Calculated properties

MoWSb2 [P-3m1] by GGA-PBEsol (remark: doubtful: it includes the strain energy of another functional's geometry) => formation energy 0.5 eV/atom
MoRuN2 [Pnnm] by PET-MAD-S 1.6 (machine-learned potential) => formation energy 0.0 eV/atom
ClCu<sub>2</sub>N [C2, #5] by GGA-PBE (remark: doubtful: it includes the strain energy of another functional's geometry) => formation energy 0.4 eV/atom
LaOI [P4/nmm] by r2SCAN+rVV10 (remark: doubtful: it includes the strain energy of another functional's geometry) => formation energy -3.3 eV/atom
ordered GeS<sub>0.5</sub>Se<sub>0.5</sub> [R-3m, #166] by r²SCAN => formation energy -0.1 eV/atom
GeHfO<sub>8</sub>Sn<sub>2</sub> [Cm, #8] by SevenNet-0 (machine-learned potential) => formation energy -2.1 eV/atom
LuV6Si6 [P6/mmm] by GGA-PBE => formation energy -0.5 eV/atom
Cr2Nb2C3Si [P3m1] by GGA-PBEsol (remark: doubtful: it includes the strain energy of another functional's geometry) => formation energy -0.3 eV/atom
Al<sub>2</sub>O<sub>6</sub>SrTi [R32, #155] by SevenNet-l3i5 (machine-learned potential) => formation energy -2.8 eV/atom
MgSiO3 [R3c] by SevenNet-0 (machine-learned potential) => formation energy -2.6 eV/atom [experimental value: MgSiO3 (orthoenstatite, Pbca): formation enthalpy -1546.3 kJ/mol (298 K, calorimetry)]
CoNiPt<sub>2</sub> [I-4m2, #119] by PET-OMat-S (machine-learned potential) => formation energy -0.1 eV/atom
HfS<sub>5</sub>SeTa<sub>2</sub> [P3m1, #156] by GGA-PBE (remark: doubtful: it includes the strain energy of another functional's geometry) => formation energy -1.2 eV/atom
AlAsBSb [R3m, #160] by GGA-PBE => formation energy 0.0 eV/atom
SnBi2Te4 [R-3m] by LDA => formation energy -0.2 eV/atom [experimental value: formation enthalpy -170.5 kJ/mol (298 K, EMF)]
Ti12Zn2TlSn [P-6m2] by r²SCAN => formation energy -0.1 eV/atom
Pb2SSe [P4mm] by MACE-MPA-0 (machine-learned potential) (remark: doubtful: it includes the strain energy of another functional's geometry) => formation energy -0.5 eV/atom
ordered TiPtSi<sub>0.5</sub>Ge<sub>0.5</sub> [P-4m2, #115] by AM05 => formation energy -0.9 eV/atom
BeK<sub>4</sub>P<sub>2</sub> [R-3m, #166] by GGA-PBEsol => formation energy -0.4 eV/atom
C<sub>2</sub>Co<sub>3</sub>Mg<sub>2</sub>Ni<sub>3</sub> [P-4m2, #115] by RPBE => formation energy -0.1 eV/atom
K2Fe2Zn4O7 [P42/mnm] by PBE+U => formation energy -1.7 eV/atom
ScGaAl2Sb4 [P4/mmm] by SevenNet-0 (machine-learned potential) => formation energy -0.2 eV/atom
ordered PtGe<sub>0.25</sub>Si<sub>0.75</sub> [Pm, #6] by GGA-PBEsol => formation energy -0.7 eV/atom
CoNi<sub>2</sub>Ru [F-43m, #216] by SevenNet-l3i5 (machine-learned potential) => formation energy 0.2 eV/atom
C<sub>5</sub>GeSi<sub>6</sub> [Cm, #8] by GGA-PBEsol (remark: doubtful: it includes the strain energy of another functional's geometry) => formation energy 0.0 eV/atom